Simulation summary

Q: What does rev-vdW-DF2 give for CH2C(O)CHC(CH)O(ads) on Rh(211) (remark: this method missed its lab check)?
A: The formation energy (against CH4(g), H2O(g) and H2(g)) is 4.75 eV.

Q: What does r2SCAN+rVV10//rev-vdW-DF2 give for the Si-terminated TiSi(210) slab with SiBr2N(CH3)2 adsorbed (bulk axes b < c < a) (remark: the same calculation in rev-vdW-DF2 missed its lab check; some starts fell apart, so it may be short-lived)?
A: The formation energy (against CH4(g), NH3(g), SiH4(g), HBr(g) and H2(g)) is -1.83 eV.

Task: estimate the optB88-vdW//rev-vdW-DF2 result for CHCHCC(ads) on Mo(110) (remark: the same calculation in rev-vdW-DF2 missed its lab check).
Answer: formation energy (against CH4(g) and H2(g)) 3.19 eV

Q: What does HISS give for one F atom replacing one O atom in amorphous In-Ga-Zn oxide (In:Ga:Zn atomic ratio 1:1:2) (O site with bonds to Ga (1.84, 1.88 Å) and Zn (1.97 Å) before defect formation, εF at the CBM, μ = ½E(F2) and ½E(O2)) (remark: a learned potential made the glass; not checked against measurements; one site in one model; includes a lasting rearrangement of the glass)?
A: The formation energy (charge +1) is -0.30 eV.

Task: estimate the HISS result for an O vacancy near the interface of amorphous HfO2 on amorphous InGaZnO4 (1.4 Å into the amorphous InGaZnO4 from interface 1, at a site bonded to 1 Ga + 2 Zn, Fermi level at the VBM of amorphous InGaZnO4, against O2 molecules) (remark: one site in one model; includes a wider rearrangement of the stack; not converged with the cell's size; a lower structure may be missing; not checked against measurements).
Answer: formation energy (charge +2) -5.60 eV

Q: What does RPBE//rev-vdW-DF2 give for BHN(C(CH3)(NCH3))(CH3) adsorbed on Ir(111) (remark: the same calculation in rev-vdW-DF2 missed its lab check; some starts fell apart, so it may be short-lived)?
A: The formation energy (against BH3(g), NH3(g), CH4(g) and H2(g)) is 3.41 eV.

Task: estimate the rev-vdW-DF2 result for CH3C(CH3)N on the Si-terminated (111) surface of NiSi2 (remark: this method missed its lab check).
Answer: formation energy (against CH4(g), NH3(g) and H2(g)) 2.27 eV

Q: What does rev-vdW-DF2 give for atomic Sc adsorbed on Al/Sc-terminated Al3Sc(111) (remark: this method missed its lab check)?
A: The formation energy (against Sc(s)) is 0.43 eV.

Q: What does optB88-vdW//rev-vdW-DF2 give for HCO on the Si-terminated (111) surface of CoSi2 (remark: the same calculation in rev-vdW-DF2 missed its lab check)?
A: The formation energy (against CH4(g), H2O(g) and H2(g)) is 1.41 eV.

Q: What does RPBE//rev-vdW-DF2 give for CH3CH2CH2* on Co/Si-terminated CoSi(100) (remark: the same calculation in rev-vdW-DF2 missed its lab check)?
A: The formation energy (against CH4(g) and H2(g)) is 2.30 eV.

Task: estimate the rev-vdW-DF2 result for Ir(CH3C(O)CHC(CH2)O)(CO)2 on Al/Ir-terminated IrAl(110) (remark: this method missed its lab check).
Answer: formation energy (against Ir(s), CH4(g), H2O(g) and H2(g)) 7.09 eV

Task: estimate the rev-vdW-DF2 result for CH3CH2O(ads) on W(110) (remark: this method missed its lab check).
Answer: formation energy (against CH4(g), H2O(g) and H2(g)) -0.09 eV

Task: estimate the HSE06 result for N on O's site in amorphous In-Ga-Zn oxide (In:Ga:Zn = 3:2:1) (at an O site originally bonded to Ga at 1.85 Å, Ga at 1.97 Å, In at 2.25 Å, In at 2.63 Å, Fermi level at the conduction band minimum, against ½N2 and ½O2) (remark: a learned potential made the glass; not checked against measurements, and a related check on crystals missed; one site in one model; includes a lasting rearrangement of the glass).
Answer: formation energy (charge -1) 3.29 eV

Q: What does r2SCAN+rVV10//rev-vdW-DF2 give for atomic H adsorbed on Ni-terminated δ-Ni2Si(100) (axes b < a < c) (remark: the same calculation in rev-vdW-DF2 missed its lab check)?
A: The formation energy (against H2(g)) is -0.34 eV.

Task: estimate the r²SCAN result for F on O's site in amorphous InGaZnO4 (cooled at 270 K/ps) (mean over sites, Fermi level at the conduction band minimum, against ½F2 and ½O2) (remark: a learned potential made the glass; not checked against measurements).
Answer: formation energy (charge +1) -0.96 eV

Task: estimate the r2SCAN+rVV10//rev-vdW-DF2 result for CHOH(ads) on Ru(0001) (remark: the same calculation in rev-vdW-DF2 missed its lab check; some starts fell apart, so it may be short-lived).
Answer: formation energy (against CH4(g), H2O(g) and H2(g)) 1.19 eV

Task: estimate the DD-PBE0 result for a-In-Ga-Zn-O (In:Ga:Zn = 2:1:1) containing an Cl_i defect (site where it sits as a chloride ion in charge state -1, Cl bonded to two In atoms at 2.58 and 2.65 Å, EF at the CBM, relative to ½Cl2) (remark: a learned potential made the glass; not checked against measurements; one site in one model).
Answer: formation energy (charge -1) -2.00 eV

Q: What does optB88-vdW//rev-vdW-DF2 give for a CH3CH2CH2CH2 surface species on NiSi(010) with Ni and Si in the outermost layer (axis lengths b < a < c) (remark: the same calculation in rev-vdW-DF2 missed its lab check)?
A: The formation energy (against CH4(g) and H2(g)) is 1.39 eV.

Task: estimate the rev-vdW-DF2 result for Hf(MeCp)(NH2) adsorbed on Hf/N-terminated HfN(100) (remark: this method missed its lab check; the program warned about an electronic state).
Answer: formation energy (against Hf(s), CH4(g), NH3(g) and H2(g)) 3.32 eV

Task: estimate the HSE06 (relaxed in HSE06) result for substitutional hydrogen on an oxygen site, H_O, in amorphous indium gallium zinc oxide (In:Ga:Zn = 2:1:2) (site mean, EF set to the CBM, μ values = ½E(O2) and ½E(H2)) (remark: a learned potential made the glass; not checked against measurements; some of its traps are shallow in r2SCAN, and may ionise in a larger cell).
Answer: formation energy (charge -1) 4.54 eV

Task: estimate the optB88-vdW//rev-vdW-DF2 result for SiCl2OH adsorbate on the silicon-terminated (112) face of tetragonal-phase MoSi2 (remark: the same calculation in rev-vdW-DF2 missed its lab check).
Answer: formation energy (against H2O(g), SiH4(g), HCl(g) and H2(g)) -3.60 eV

Task: estimate the optB88-vdW//rev-vdW-DF2 result for Ru(cyclo[CCHCHCHCH]) adsorbed on Al-terminated RuAl(100) (remark: the same calculation in rev-vdW-DF2 missed its lab check).
Answer: formation energy (against Ru(s), CH4(g) and H2(g)) 5.89 eV

Task: estimate the optB88-vdW//rev-vdW-DF2 result for SiFI on the silicon-terminated (021) surface of C49-phase TiSi2 (lattice parameters a < c < b) (remark: the same calculation in rev-vdW-DF2 missed its lab check).
Answer: formation energy (against HF(g), SiH4(g), HI(g) and H2(g)) -2.73 eV

Task: estimate the HISS result for a peroxide defect (q = +2) formed by hole self-trapping in amorphous In-Zn oxide with In:Zn = 1:5 (on atoms within a few Å of an O site at the top of the valence band, originally bonded to Zn at 1.88 Å, Zn at 2.01 Å, Zn at 2.06 Å, Zn at 2.09 Å, Fermi level at the conduction band minimum, against the perfect film) (remark: a learned potential made the glass; not checked against measurements, and a related check on crystals missed; one site in one model).
Answer: formation energy (charge +2) 3.20 eV